Li$_{4}$MoO$_{5}$ in P$\bar{1}$, P substituting for O (site 2 of 5), 1 of 20 replaced by r²SCAN -> net spin magnetisation per cell 1 μB
WCo$_{2}$Al in P4/mmm by r²SCAN -> cell parameter a 2.707 Å, length of lattice vector c 6.552 Å, D$_{calc}$ 11.37 g/cm3, mean distance to the closest neighbouring atom 2.477 Å, shortest interatomic contact 2.432 Å
InGa$_{2}$P$_{2}$Sb in Imm2 by PBEsol (remark: doubtful: the gap is so narrow that the bands may be crossed or inverted) -> theoretical electronic band gap 0.08 eV
D022 NbAl$_{3}$ in I4/mmm by optB86b-vdW -> DOS near E$_{F}$ (about ±0.4 eV) 0.180 states/eV per atom
PbCdSn2S4 in Pm, sheet, 1 layer by rVV10 -> CBM effective mass 0.15 m_0
Sr$_{2}$Bi$_{2}$O$_{2}$Te$_{3}$ in C2/m, (010) slab, t$_{film}$ = 8.5 Å by WC -> IP 4.21 eV
TaVCu in Cmmm by LDA -> DOS near E$_{F}$ (about ±0.4 eV) 0.873 states/eV per atom
ScSbS$_{3}$ in P2$_{1}$/m by r2SCAN+rVV10 -> directionally averaged hole effective mass (harmonic mean) 0.591 m_0
V$_{2}$CrMn in Fm$\bar{3}$m by PET-OMat-S (machine-learned potential) -> E$_{form}$ -0.20 eV per atom
Cs$_{2}$KRhCl$_{6}$ in Fm$\bar{3}$m, neutral Cl vacancy defect, 40-atom supercell by PBEsol -> net spin magnetisation per cell 1 μB, highest spin moment of any atom 0.628 μB
Sr$_{2}$V$_{2}$O$_{7}$ in C2/m, (110) slab, t$_{film}$ = 5.9 Å by LDA+U (remark: doubtful: it includes the strain energy of another functional's geometry) -> E$_{surf}$ 0.76 J/m^2
Sc$_{4}$PtNi$_{2}$Au in R$\bar{3}$m, (10$\bar{1}$0) slab, t$_{film}$ = 6.6 Å by r²SCAN -> E$_{surf}$ 1.49 J/m^2
Au5Ag in P4/mmm, Pt substituting for Ag, 1 in 4 by r2SCAN+rVV10 -> substitutional energy 0.14 eV
Y$_{3}$AsS$_{2}$ in Immm, (100) slab, t$_{film}$ = 5.9 Å by r²SCAN -> mean distance to the closest neighbouring atom 2.733 Å, slab thickness between the outermost nuclei 4.407 Å, shortest interatomic contact 2.641 Å
tetragonal rutile VO$_{2}$ by LAK -> DOS near E$_{F}$ (about ±0.4 eV) 0.430 states/eV per atom, spin polarisation in the vicinity of the Fermi level 99.86 %, highest spin moment of any atom 1.122 μB
MnFe$_{3}$Ni$_{8}$ in Fmmm by HSE06 -> DOS near E$_{F}$ (about ±0.4 eV) 0.328 states/eV per atom, spin polarisation in the vicinity of the Fermi level -33.94 %, highest spin moment of any atom 3.943 μB
TaRhCo4 in F-43m, Sc substituting for Ta, 1 in 4 by r²SCAN -> DOS near E$_{F}$ (about ±0.4 eV) 1.006 states/eV per atom, spin polarisation in the vicinity of the Fermi level -57.52 %, net spin magnetisation per cell 28.62 μB, highest spin moment of any atom 1.884 μB
Bi$_{6}$Cu$_{2}$SiGeSe$_{14}$ in P3 by PBEsol -> E$_{form}$ -0.31 eV per atom
MgY$_{2}$Pd$_{3}$ in P4/mmm by LDA -> DOS near E$_{F}$ (about ±0.4 eV) 0.476 states/eV per atom
BeZn$_{2}$Hg$_{2}$Te$_{5}$ in P1 by SevenNet-l3i5 (machine-learned potential) -> VRH shear modulus G 17.01 GPa, polycrystalline Young's modulus (Hill) 45.02 GPa, maximum zone-centre phonon frequency ω$_{max}$ of the modelled cell 349.8 cm-1, mixing enthalpy with respect to I$\bar{4}$ BeZn$_{4}$Te$_{5}$ and I$\bar{4}$ BeHg$_{4}$Te$_{5}$ 5.606 meV/atom, Poisson's ratio (Hill) 0.323, longitudinal sound velocity v$_{l}$ (polycrystalline) 3.203 km s⁻¹
Nb$_{3}$Mo$_{3}$Al$_{2}$C$_{4}$ in P3m1, neutral Nb vacancy defect (site 1 of 3), 48-atom supercell by r²SCAN -> average outward breathing displacement of the defect's nearest neighbours 0.005 Å, largest displacement of a host atom 0.126 Å
TiMoSe$_{2}$Te$_{2}$ in C2/m by r2SCAN+D3(BJ) -> E$_{form}$ -0.66 eV per atom
LuO$_{2}$ in C2/m, (010) slab, t$_{film}$ = 7.1 Å by HSE06 -> mean distance to the closest neighbouring atom 1.902 Å, slab thickness between the outermost nuclei 5.451 Å, shortest interatomic contact 1.437 Å
ZrZn$_{3}$ in P6$_{3}$/mmc, (0001) slab, t$_{film}$ = 8.6 Å by PET-OMat-S (machine-learned potential) -> E$_{surf}$ 1.35 J/m^2